Calculated properties

At the r2SCAN level, a Ga vacancy near the interface of Al2SiO5 on GaN(0001) (4.1 Å into the GaN from interface 2, the N face, (000-1), of GaN against Al2SiO5, at a site bonded to 4 N) (remark: one site in one model; the same calculation in HSE06 missed its lab check) shows a 0/-1 trap level above the GaN valence band edge of 1.04 eV and a -1/-2 trap level above the GaN valence band edge of 1.42 eV.
According to r2SCAN on HSE06 geometries, Cu on La's site in hexagonal La2O3 (space group P-3m1) (charge +1, spin 1/2, about C1 symmetry, nucleus: La with 7 O at 2.33 to 2.78 Å, 2.78 Å from the atom with the most spin) (remark: a lower, rearranged state exists) has an atomic spin population (Voronoi partitioning) of -0.006 electrons.
At the HSE06 on r2SCAN geometries level, an O atom (bonded to 1 In, 2 Ga and 1 Zn at 1.91 to 2.22 Å) in amorphous 2:3:1 indium-gallium-zinc oxide (defect-free, melt-quenched sample 7) (remark: such values missed their lab check; a learned potential made the glass; the sign means little, as η is near 1) shows a ¹⁷O quadrupole coupling constant (C_Q) of 2.86 MHz.
According to LAK on r2SCAN geometries, an O atom (bonded to 3 Ga; 3.85 Å from the defect) at interstitial H (charge -1; as H on metal; nearest metals Ga at 1.6 Å, Ga at 2.0 Å, Ga at 2.5 Å, Ga at 3.1 Å and Zn at 3.4 Å) in a-Ga-Zn-O (cation ratio Ga:Zn = 2:1) (remark: such values missed their lab check; a learned potential made the glass; usually not the lowest form at this charge) has a ¹⁷O quadrupole coupling constant (C_Q) of 5.42 MHz.
According to r2SCAN, a Zn atom (bonded to 4 O at 1.96 to 2.00 Å) in amorphous In-Ga-Zn oxide (In:Ga:Zn = 5:1:3) (defect-free, quenched sample 6) (remark: such values missed their lab check; a learned potential made the glass) has a ⁶⁷Zn quadrupolar coupling constant C_Q of 31.0 MHz and a quadrupolar asymmetry of 0.11.
According to r2SCAN, Re_Sc in cubic O3Sc2 (space group Ia-3, no. 206) (site 8a, first coordination shell 6 × O, average site–O distance 2.12 Å) has a Bader charge on Re for defect charge state q = -2 of 1.00 e.
At the r2SCAN-D4//ωB97X-D3(BJ) level, WH2(O)Cl2 + SiH4 → WH3(O)Cl + SiH3Cl (gas-phase ligand exchange) (remark: not checked against measurements) shows a H(products) − H(reactants) at 298 K of 24.4 kJ/mol.
According to LC-ωPBE-D3(BJ)/SMD//B3LYP-D4, NH2OH + GeH(OH)2(GeH3) → GeH(OH)2(ONH2) + GeH4 (in water) (undissociated solutes at 1 mol L⁻¹ in pure water, no explicit solvent molecules) (remark: checked against only a few measurements) has a ΔG_rxn at 25 °C of -5.8 kJ/mol.
At the r2SCAN level, a Zn atom (bonded to 4 O at 1.94 to 2.02 Å) (the higher in coupling of 2 such) in a-In-Zn-O (cation ratio In:Zn = 1:5) (defect-free, melt-quenched sample 4) (remark: such values missed their lab check; a learned potential made the glass; the sign means little, as η is near 1) shows a ⁶⁷Zn quadrupolar coupling constant C_Q of 21.9 MHz and a quadrupolar asymmetry of 0.92.
According to PBEsol ΔSCF on r2SCAN geometries, Hf_Cd in zinc-blende CdTe (space group F-43m, no. 216) (charge +2, atom: Cd with 4 Te at 2.81 to 2.98 Å, 4.7 Å from the defect) (remark: such values missed their lab check, which had only other elements) has a Cd 3d binding energy shift with respect to the pristine bulk of 0.54 eV.
According to r2SCAN, the recoil ejection of TiF from the surface of fluorinated anatase TiO2(001), with 4.7 terminal F per nm² (kick along the outward normal to the group TiF as a whole, which has 4 Ti-O bonds to the surface and whose Ti lies 1.45 Å below the highest atom, 1.28 nm² cell at 0 K) has a mean titanium-oxygen bond length to the surface before the kick of 1.94 angstrom, a length of the group's internal Ti-F bond before the kick of 1.76 angstrom, a sum of Bader charges over the group's atoms prior to recoil of 1.70 e, a Bader charge on the kicked Ti atom before the kick of 2.27 e and an average QTAIM charge of the O atoms directly bonded to it before the impulse of -1.14 e.
At the RPBE on r2SCAN+rVV10 geometries level, a shorted FeCAP made of (001)-oriented Pca21 ZrO2 and (111)-oriented, titanium-terminated TiN electrodes (8 cation planes thick, rock-salt TiN strained to fit the film, abrupt single-domain model, polarization counted from cubic fluorite, with 1 O added for each outermost cation at its top interface) (remark: not checked against measurements; such voltages were far off in lab checks, mostly with the wrong sign) shows a built-in potential at zero displacement field (top minus bottom electron barrier) of 0.47 V.
At the HSE06 level, substitutional technetium on the gallium site in monoclinic InGaZnO4 (space group P2/m) (Ga and Zn ordered in rows, charge +1, spin 3/2, about Cs symmetry, nucleus: Ga with 5 O at 1.86 to 2.21 Å, 3.41 Å from the atom with the most spin, mean of 2 alike) (remark: the isotropic part lacks core polarization) shows a gallium-69 contact hyperfine constant of 41.0 MHz and a dipolar hyperfine coupling T(⁶⁹Ga) (A∥ = A_iso + 2T) of 1.80 MHz.
According to rev-vdW-DF2, outward diffusion of N at the Al-terminated Al3Ti(110) surface (1.4 N atoms/nm², from its most stable site up to 2.15 Å deep to that on the surface) (remark: not checked against measurements) has an overall classical barrier height (ZPE excluded) of 0.99 eV, a ZPE correction to the activation energy of -0.02 eV and an attempt frequency at 300 °C of 5.6e+12 s⁻¹.
According to binary-encounter-Bethe (BEB) theory on G0W0 levels//ωB97X-D3(BJ), gaseous GaMe(NH2) (name: amido(methyl)gallium) (remark: not checked against measurements) has a Maxwellian-averaged ionization rate coefficient at an electron temperature of 2 eV of 5.4e-16 m³/s, a Maxwellian-averaged ionization rate coefficient at an electron temperature of 3 eV of 3.2e-15 m³/s, a Maxwellian-averaged ionization rate coefficient at an electron temperature of 5 eV of 1.7e-14 m³/s and a Maxwellian-averaged ionization rate coefficient at an electron temperature of 10 eV of 7.4e-14 m³/s.
According to r2SCAN+rVV10//rev-vdW-DF2, the reaction N2* → 2 N* on Rh(100) (remark: the same calculation in rev-vdW-DF2 missed its lab check) has a forward activation barrier from the adsorbed reactant of 1.46 eV and an Ea,app (from the gas-phase reactant) of 0.52 eV.
At the HSE06 level, the F_i–Al_Zr center in monoclinic O2Zr (charge -1, spin 1/2, about C1 symmetry, nucleus: O with 1 O at 2.07 Å and 3 Zr at 2.21 to 2.26 Å, part of the defect and with the most spin) (remark: this charge is never the stable one) shows an atomic p spin population ρp (PAW sphere) of 0.530 electrons.
At the HSE06 level, the F_O–F_O center in sapphire (Al2O3) (charge +1, spin 1/2, about C2 symmetry, nucleus: O with 4 Al at 1.80 to 1.99 Å, 1.8 Å from the atom with the most spin, mean of 2 alike, the higher in isotropic coupling's size of 2 such) (remark: this charge is never the stable one) shows an atomic p spin population ρp (PAW sphere) of 0.004 electrons.
At the HSE06 level, Ca on Al's site next to Ge on Al's site in wurtzite AlN (space group P63mc) (charge +1, spin 1/2, about C1 symmetry, nucleus: N with 4 Al at 1.86 to 1.91 Å, 2.79 Å from the atom with the most spin) shows a smallest-magnitude principal value of the ¹⁴N hyperfine tensor of 0.48 MHz, a ¹⁴N A-tensor eigenvalue of intermediate magnitude of 0.49 MHz, a largest-magnitude principal value of the ¹⁴N hyperfine tensor of 10.1 MHz and a core contribution to A_iso(¹⁴N) of -3.04 MHz.
According to r2SCAN+rVV10, Rh_Ge in cristobalite-like GeSe2 (space group I-42d, no. 122) has a Bader charge on Rh for defect charge state q = +1 of 0.30 e, a Bader charge on Rh for defect charge state q = 0 of 0.31 e and a Bader charge on Rh for defect charge state q = -3 of 0.29 e.
According to HSE06 on r2SCAN geometries, an In atom (with a share of the trapped electrons; neighbours O at 2.11, 2.17, 2.20 and 2.31 Å; nearest metal Ga at 2.64 Å; 1.86 Å from the defect) at an O vacancy with one H 2.9 Å away (charge -1; as H on metal; the missing O was bonded to 1 In, 1 Ga and 2 Zn; the metals nearest to the vacant site are Ga at 1.7 Å, In at 1.9 Å, Zn at 2.2 Å, Zn at 2.3 Å and In at 3.6 Å) in amorphous 3:2:1 indium-gallium-zinc oxide (remark: such values missed their lab check, which had only other elements; a learned potential made the glass; it may ionize in a larger cell; metals trap two of the electrons, and in HSE06 such forms are almost never as stable as charge +1) has an indium-115 quadrupolar coupling C_Q of -220 MHz and a quadrupolar asymmetry of 0.73.
According to r2SCAN, a Ga atom (bonded to 4 O; 3.78 Å from the defect) at an O vacancy (charge +2; the missing O was bonded to 4 In; nearest metals In at 2.3 Å, In at 2.4 Å, In at 2.5 Å, In at 2.8 Å and In at 3.0 Å) in a-In-Ga-O (cation ratio In:Ga = 2:1) (remark: not checked against measurements; a learned potential made the glass; without the cell's charged background, about 0.2 eV higher per unit of positive charge; with the core hole its sign may differ) has an initial-state Ga 1s core-level shift (CLS) from the mean Ga binding energy in the defect-free film of -0.21 eV and a Ga 1s BE shift (initial state only, same atom, defective minus pristine) of 0.17 eV.
At the HSE06 level, Si substituting for Ga near the a-Al2O3/a-InGaZnO4 interface (at a depth of 0.3 Å in amorphous InGaZnO4 from interface 2, 5-fold coordinated by O) (remark: one site in one model; a metastable level; the glass itself may hold the carrier; not converged with the cell's size; this method missed its lab check) shows an Et − Ev (+2/+1), a-InGaZnO4 of 0.92 eV, an Ec − E(+2/+1), amorphous InGaZnO4 of 1.71 eV, an Et − Ev (+2/+1), a-Al2O3 of 0.79 eV and an Ec − E(+2/+1), amorphous Al2O3 of 4.65 eV.
At the r2SCAN level, a Si vacancy near the interface of pseudomorphic Si on Si0.75Ge0.25(001) (7.4 Å deep on the Si side of interface 1, 4 Si bonds at the site) (remark: one site in one model; shallow levels aren't counted) shows an equilibrium charge state with EF = E_VBM of Si0.75Ge0.25 of 0.00 e and a favored charge state under n-type-limit conditions, EF = EC of Si0.75Ge0.25 of -2 e.